We ran HSE06 on r²SCAN geometries on hexagonal SiC (4H, P6₃mc) containing 7.6×10²⁰ Al atoms/cm³ in place of 1.56% of the Si atoms (periodic array of neutral dopants, site beside 4 C (hexagonal), at the undoped r2SCAN lattice, site symmetry 3m, no spin-orbit coupling) (remark: this method missed its lab check; another form is close in energy, and other methods may prefer it) and found that its optical effective mass (undoped host with as many holes in rigid bands) is 1.06 m_e and its unscreened plasma energy (undoped host with as many holes in rigid bands) is 0.993 eV. We ran r2SCAN meta-GGA on an extra Ru atom in organosilicate glass (SiCOH) with CH2 as a quarter of its bridges (charge 0, mean over cells) (remark: the glass is a bond-switching model) and found that its Bader charge of Ru (at the transition state of migration) is 0.17 e, its net spin moment (at the transition state of migration) is 1.3 μB, its distance from Ru to its nearest atom (at the transition state of migration) is 1.97 Å and its strain energy of the glass (at the transition state of migration) is 1.21 eV. When a C atom (bonded to 2 O and C) of intact adsorbed EtCOOH on (2×2)-O_hcp/Ru(0001) at θ_O = 0.25 (coverage 0.99 per nm²) is calculated with RPBE ΔSCF on r²SCAN+rVV10 geometries (remark: its lab check passed, but had no case like this), the core-level C 1s binding energy (from the Fermi level, calibrated to one measured line) is 287.36 eV. We ran harmonic transition-state theory on r²SCAN+rVV10//rev-vdW-DF2 on the MoSi2(10-11) surface reaction SiHBr2* → SiHBr* + Br* (hexagonal crystal structure, Si-terminated slab) (remark: the same calculation in rev-vdW-DF2 missed its lab check on barriers; the surface itself rearranges; an earlier saddle may be higher) and found that its log10 of the forward rate constant in s⁻¹ (200 °C) is 12.0, its log10 of the forward rate constant in s⁻¹ (300 °C) is 12.1, its log10 of the forward rate constant in s⁻¹ (400 °C) is 12.2 and its log10 of the backward rate constant in s⁻¹ (300 °C, per site at unit coverages) is 5.2. We ran rev-vdW-DF2 on *OC(O)CC(O)CF2O → *CF2C(O)CC(O)O + *O over Cu(111) and found that its C-O distance in the transition state (breaking bond) is 2.36 Å, its magnitude of the transition state's imaginary frequency (rigid slab) is 93 cm-1, its net Bader charge on the adsorbate in the transition state is -2.17 e and its zero-point correction to the forward barrier is -0.03 eV. When TaI4(a) → TaI3(a) + I(a) on the Si-terminated (10-12) face of TaSi2 is calculated with harmonic transition-state theory on r²SCAN+rVV10//rev-vdW-DF2 (remark: the same calculation in rev-vdW-DF2 missed its lab check on barriers; the surface itself rearranges), the log10 of the backward rate constant in s⁻¹ (300 °C, per site at unit coverages) is 6.4. When the reactant complex of the gas-phase reaction Ru(EtCp)(dmpd) + Si(OH)(NH2)3 → Ru(OSi(NH2)3)(dmpd) + EtCpH (singlet; second reactant: a molecular model of a silanol on nitride; surface modeled: silicon nitride; EtCpH: 1-ethylcyclopentadiene, dmpd: 2,4-dimethylpentadienyl) is calculated with ωB97X-D3(BJ), the entropy at 298 K and 1 bar relative to the separated reactants is -182.8 J/(mol K) and the total Hirshfeld charge on the first reactant's atoms is 0.06 e. We ran r²SCAN+rVV10//rev-vdW-DF2 on the surface reaction CH3NCH2(ads) + O(ads) → CH3NCH(ads) + OH(ads) on Mo(111) (remark: not checked against measurements) and found that its reaction energy (each species adsorbed separately) is 0.44 eV. When t-phase Hf0.25Zr0.75O2 (space group P42/nmc) with 6.25 cation% Ge (stress-free, one quasi-random Zr23Hf7Ge2O64 cell) is calculated with HSE06 on r²SCAN+rVV10 geometries (remark: not checked against measurements), the highest filled level relative to the polar Pca21 phase's (aligned at the anions) is -0.09 eV and the lowest empty level relative to the polar Pca21 phase's (aligned at the anions) is 0.29 eV. When CCHCH2CHCCHCH2CO adsorbed on the Ir(111) surface is calculated with r²SCAN+rVV10//rev-vdW-DF2 (remark: the same calculation in rev-vdW-DF2 missed its lab check), the formation energy (against CH4(g), H2O(g) and H2(g)) is 7.27 eV. When gaseous MoH(CO) (name: carbonylhydridomolybdenum) is calculated with ωB97M-V//ωB97X-D3(BJ), the change in the cation's energy on relaxing from the neutral's geometry is -0.88 eV. We ran r2SCAN meta-GGA on cleavage through a sheet of Nb on Al sites in the (111) plane of Al (Fm-3m) (3.63 Nb per nm² or 1 per 4 primitive cells of the plane, neutral cell, cut between atomic planes 2.30 Å apart) and found that its traction (at a rigid opening of 2.2 Å) is 2.91 GPa. When intact adsorbed Zr(NMe2)4 on clean amorphous InGaZnO4 (coverage 0.86 per nm²) is calculated with r²SCAN on r²SCAN+rVV10 geometries (remark: one small patch, and a learned potential made the glass; partly dissociated, with a bond stretched by over 18%), the shift of the vacuum level by the adsorbate (relative to the adsorbate-free surface) is -1.56 eV. When HfCl4 adsorbed on α-cristobalite SiO2(101) with 4.9 Cl per nm² (1.63 nm² cell) is calculated with transition-state theory on optB88-vdW//r²SCAN+rVV10 (remark: not checked against measurements), the log10 of the rate constant of molecular desorption in s⁻¹ (150 °C) is 12.1 and the log10 of the rate constant of molecular desorption in s⁻¹ (250 °C) is 12.9. We ran r²SCAN+rVV10 on N2H4 adsorbed on Si(111) with monolayer CH3 termination of the top Si atoms (coverage 0.87 per nm², intact) and found that its shortest nonbonded distance from adsorbate N to surface H is 2.63 Å, its largest change in N-H bond length on adsorption is 0.002 Å and its largest change in N-N bond length on adsorption is -0.001 Å. When a surface Zr atom (bonded to 6 O, and to Br of the adsorbate; 1.3 Å below the adsorbate-free surface's top heavy atom) beside reacted HBr (split into Br (on Zr) and H (on O)) on bare monoclinic ZrO2(-111) (coverage 0.75 per nm²) is calculated with r²SCAN ΔSCF on r²SCAN+rVV10 geometries (remark: its lab check passed, but had no case like this; its calibration, in a metal, may not carry over; other products may be lower; less sure for a transition metal in a compound), the core-level Zr 3d5/2 binding energy (from the vacuum level of the adsorbate-free surface, calibrated to one measured line) is 186.75 eV. When a C atom (bonded to H, 2 C and Zr; one of 5 alike) of intact adsorbed ZrCp(NMe2)3 on clean MgO(100) slab (coverage 0.71 per nm²) is calculated with PBEsol ΔSCF on r²SCAN+rVV10 geometries (remark: not checked against measurements; a bond of the surface opens), the core-level C 1s binding-energy shift (relative to C bonded to H, 2 C and Zr in gaseous ZrCp(NMe2)3) is -0.85 eV. When an isolated system of one neutral sulfur atom and one neutral osmium atom (lowest electronic state found, head-on collision, by centre-of-mass energy) is calculated with scalar-relativistic ωB97M-V (remark: not checked against measurements; lacks spin-orbit coupling, which matters here), the distance of closest approach (at 1 eV) is 1.631 Å, the distance of closest approach (at 3 eV) is 1.576 Å, the distance of closest approach (at 10 eV) is 1.453 Å, the distance of closest approach (at 30 eV) is 1.280 Å and the distance of closest approach (at 100 eV) is 1.046 Å. We ran r²SCAN+rVV10 with HSE06 band edges on Cu replacing As (CuAs) in As2Se3 (arsenic selenide) (No. 12) (on the 4i site with 6 Se neighbours at a mean 2.68 Å, with the pure elements as reservoirs) (remark: not checked against measurements) and found that its formation energy with Fermi level in mid gap is 0.37 eV and its most stable charge with Fermi level in mid gap is -1 e. We ran harmonic transition-state theory on r²SCAN+rVV10//rev-vdW-DF2 on the reaction CuCl* → Cu* + Cl* on Al-terminated θ-CuAl2(001) precovered with 21.9 Cu per nm² (1.46 nm² cell) (remark: the same calculation in rev-vdW-DF2 missed its lab check on clean surfaces' barriers; the surface itself rearranges; the layer rearranges into a lower form than its reference; the layer has a lower arrangement that the search missed; the layer is metastable; no saddle was found on the path; may be too fast, as any rise to the separated fragments isn't counted; a reactant or product has no intact minimum) and found that its log10 of the backward rate constant in s⁻¹ (300 °C, per site at unit coverages) is 13.1. When the amorphous phase of Al2Y (melt-quenched) is calculated with DFT (PBEsol) (remark: a learned potential made the glass), the shortest distance from Y to the nearest Y is 3.05 Å, the shortest distance from Y to the nearest Al is 2.83 Å and the shortest distance from Al to the nearest Al is 2.47 Å. When thermal ALD of TiSi2 on Si-terminated C54-TiSi2(111) from Ti(CH3)2Cp2, then SiH3Cl (doses: 10 Pa for 2 s then 100 Pa for 10 s, with 5 s purges) is calculated with a mean-field microkinetic model on r²SCAN+rVV10//rev-vdW-DF2 (worse than guessing on published processes) (remark: this model missed its lab check; the model has no sink for the precursor's carbon, so any that stays limits growth; saturation is unsure, as dense layers rebuild the surface; no growth of TiSi2, with solid SiC favoured; that may be false, as this functional puts deposition too far uphill), the net Si growth per cycle (100 °C) is 0.00 atoms/nm², the net Ti growth per cycle (100 °C) is 0.00 atoms/nm², the net Si growth per cycle (200 °C) is 0.00 atoms/nm², the net Ti growth per cycle (200 °C) is 0.00 atoms/nm², the net Si growth per cycle (300 °C) is 0.00 atoms/nm² and the net Ti growth per cycle (300 °C) is 0.00 atoms/nm². When gaseous OsMe (name: methylosmium) is calculated with CCSD(T)//ωB97X-D3(BJ) (remark: not checked against measurements; a ground state's spin is unsure), the adiabatic electron affinity is 1.11 eV and the anion vertical detachment energy is 1.15 eV. When interstitial As (As_i) in GaAs (gallium arsenide) (charge 0, spin 1/2, about Cs symmetry, nucleus: As with 1 As at 2.38 Å and 3 Ga at 2.38 to 2.59 Å, part of the defect, 2.38 Å from the atom with the most spin) is calculated with HSE06 hybrid DFT (remark: the isotropic part lacks core polarization; in a test radical the isotropic part was over 25% off the all-electron value), the isotropic ⁷⁵As hyperfine coupling a is -24.2 MHz and the axial ⁷⁵As hyperfine coupling b (A∥ = a + 2b) is 87.8 MHz. When the reaction H2O(g) → OH* + H* (dissociative adsorption) at two neighbouring atoms of a step's edge (bare Si and bare Si) on otherwise hydrogen-covered (000-1) face of 4H-SiC with bilayer steps (2.62 nm² cell) is calculated with RPBE//r²SCAN+rVV10 (remark: not checked against measurements; a structure isn't fully relaxed; its electronic state is in doubt), the reaction energy (from the separated reactants to the product) is -3.36 eV. When Al12 Mo1 (No. 204) (r2SCAN structure) is calculated with PBEsol + Boltzmann transport with a constant relaxation time (remark: the same calculation in r2SCAN missed its lab check on Hall coefficients for a constant mean free path), the ordinary weak-field Hall coefficient at 295 K (negative if electron-like) is -5.77 ×10⁻¹⁰ m³/C. We ran r²SCAN ΔSCF on r²SCAN+rVV10 geometries on a C atom (in C9H24HfN3O3; bonded to 2 H, N and C; one of 2 alike) of the adsorbed product of the step O-Hf(NEtMe)3* + O3 → O-Hf(NEtMe)2(NMeCHMe-OOOH)* (earlier: Hf(NEtMe)4 binds at O-H and loses NEtMe as HNEtMe) on hydroxylated m-HfO2(-111) with terminal and bridging OH coverages of 2.3 and 2.3 nm⁻² (coverage 0.76 per nm²) (remark: its lab check passed, but had no case like this; the product may have lower forms) and found that its core-level C 1s binding energy (from the vacuum level of the adsorbate-free surface, calibrated to one measured line) is 290.74 eV. We ran r2SCAN meta-GGA on migration of the Al_Zn–V_Zn pair in ZnO (zinc oxide) (path: the lowest for long-range travel within one plane, charge -1) (remark: not checked against measurements) and found that its migration barrier is 1.87 eV. We ran RPBE on r²SCAN+rVV10 geometries on single Mo atom on freestanding 1T-TiS2 monolayer with two S vacancies at nearest sites on opposite faces (remark: the same calculation in r2SCAN+rVV10 missed its lab check; the empty opening is metastable; a lower state that displaces an atom of the sheet isn't counted) and found that its binding energy (at its deepest site, against the free atom, positive if bound) is 4.02 eV and its energy relative to an adatom on the pristine sheet (at its deepest site) is -0.04 eV. When an O atom (bonded to 3 In; 4.00 Å from the defect) at interstitial H (charge -1; as a hydroxyl; nearest metals Zn at 2.5 Å, Zn at 2.5 Å, In at 2.6 Å, In at 2.9 Å and In at 3.0 Å) in amorphous multicomponent oxide with In, Ga and Zn cations in a mole ratio of 4:2:3 is calculated with LAK on r²SCAN geometries (remark: such values missed their lab check; a learned potential made the glass; it may ionize in a larger cell; metals trap two of the electrons, and in HSE06 such forms are almost never as stable as charge +1), the quadrupole coupling C_Q of ¹⁷O is 4.81 MHz. When an O atom (bonded to 2 Si at 1.62 Å with an angle of 125°; 7.5 Å into the amorphous SiO2 from the interface) in a stack of SiO2 on Si(001) (model 4) is calculated with HSE06 ΔSCF (remark: atoms' shifts narrowly missed their lab check; one small model of the interface), the core-level O 1s binding-energy shift (relative to the mean line inside the amorphous SiO2) is 0.01 eV. When the gas-phase dissociation AlMeI2⁺ → AlMeI + I⁺ is calculated with ωB97M-V//ωB97X-D3(BJ) (remark: not checked against measurements), the dissociation energy at 0 K is 4.74 eV.